{"compound": "HoHSe", "space_group": "P-6m2", "method": "r2SCAN", "in-plane electron effective mass m*ab [m0]": 0.21, "electron effective mass along c [m0]": 0.56}
{"compound": "NiRu2Rh2", "space_group": "C2/c", "method": "r2SCAN", "ρλ along the worst axis [×10⁻¹⁶ Ω m²]": 10.8, "spin polarization P of the electric current [%]": -27}
{"compound": "PmBiPa₂O₈", "space_group": "Pmmm", "method": "r²SCAN shifted to the HSE06 gap", "static refractive index n(0)": 2.30, "electronic dielectric constant": 5.31, "n at 589 nm": 2.38, "long-wavelength Δn": 0.013, "Δn at 589 nm": 0.016, "constringence": 22}
{"compound": "K₂MnCr₂Te₆", "space_group": "C2/m", "method": "HSE06", "theoretical Eg (one spin channel) [eV]": 1.92}
{"compound": "Fr2KGaCl6", "space_group": "Fm-3m", "method": "r²SCAN+rVV10", "average Fr Bader charge [e]": 0.89, "average K Bader charge [e]": 0.84, "average Ga Bader charge [e]": 1.72, "average Cl Bader charge [e]": -0.72}
{"compound": "Y2Ru5SnB2", "space_group": "P4/mbm", "system": "119Sn Mössbauer spectrum", "method": "r2SCAN", "δ(Sn) relative to CaSnO₃ or SnO₂ [mm/s]": 1.35, "electric quadrupole splitting at the tin nucleus [mm/s]": -1.03, "principal component of the electric field gradient at the tin site [×10²¹ V/m²]": 12.5, "Sn-site field-gradient asymmetry parameter": 0.00}
{"compound": "La₆Sb₂Te₃Se", "space_group": "C2/m", "method": "r²SCAN+rVV10", "cell volume per atom [Å³/atom]": 33}
{"compound": "Zr₂IrPt", "space_group": "Amm2", "method": "r2SCAN", "R at λ = 450 nm [%]": 51, "R at λ = 550 nm [%]": 52, "R at λ = 633 nm [%]": 52, "R at λ = 650 nm [%]": 52}
{"compound": "Ti₄VAu₃", "space_group": "P4/mmm", "method": "r2SCAN", "local magnetic moment on V [μ_B]": 1.10}
{"compound": "Tl2UTe2Br2", "space_group": "P-1", "method": "r²SCAN+rVV10 shifted to the HSE06 gap", "static refractive index n(0)": 2.70, "electronic dielectric constant": 7.31, "n at 589 nm": 3.16, "long-wavelength Δn": 0.393, "Δn at 589 nm": 0.865, "E_onset (direct absorption, α = 1/μm) [eV]": 1.54}
{"compound": "RbGeBr₃", "space_group": "R3m", "method": "r²SCAN+rVV10", "mean Bader basin volume V_Bader of Rb [Å^3]": 32.4, "mean Bader basin volume V_Bader of Ge [Å^3]": 17.1, "mean Bader basin volume V_Bader of Br [Å^3]": 39.5}
{"compound": "CaPd₃Sn₂", "space_group": "Pnma", "method": "r2SCAN", "formation energy [eV per atom]": -0.7}
{"compound": "ScTiCuZn", "space_group": "F-43m", "method": "r2SCAN", "log-log slope of magnetic moment versus volume": 0.34, "B [GPa]": 103}
{"compound": "Y₆Ir₂O", "space_group": "P2₁/c", "method": "r2SCAN", "bulk modulus B0 [GPa]": 76}
{"compound": "BaCaRh₂Ge₂", "space_group": "P4mm", "method": "r²SCAN+rVV10", "modulus of rigidity (G) [GPa]": 29.5, "E [GPa]": 70.8, "Poisson ratio (ν)": 0.20, "crystal density [g cm⁻³]": 6.12, "B [GPa]": 26.2, "universal anisotropic index": 3.9}
{"compound": "La₆Ir₃Pd", "space_group": "P2₁/m", "method": "r2SCAN", "dNN(La–Ir) [Å]": 2.81, "dNN(La–Pd) [Å]": 3.06}